First-principles data

Compound; Space group; System; Functional; Remark; Calculated band gap [eV]
AgLiIn2Te4; C2, no. 5; -; revM06; -; 3.2
Ga4AlInN6; R3, no. 146; under biaxial strain of +1% in the (11-20) plane; r²SCAN; -; 2.0
Y3TaO7; Cmcm, no. 63; -; LDA; -; 3.4
Ca4Bi3SbO14; C2/m; -; HSE06; -; 1.8
Pb3CdS2Se2; R3m, no. 160; under biaxial strain of -2.25% in the (11-20) plane; TASK; -; 1.4
SnSb3; R-3m, no. 166; -; MS2; -; 0.0
CaGe2O5; P-1; at 6 GPa; HSE06; -; 5.0
Ir3CuZn4; Cmmm, no. 65; -; LDA; -; 0.0
VSi; Fm-3m, no. 225; -; WC; -; 0.0
FeCo2PtN; P4/mmm; +1% biaxial strain in the (001) plane; PBEsol; -; 0.0
Rh7Co; Fm-3m; -; PBEsol; not the ground state; 0.0
HfTi5C4; P3m1; -; MS-PBEl; -; 0.0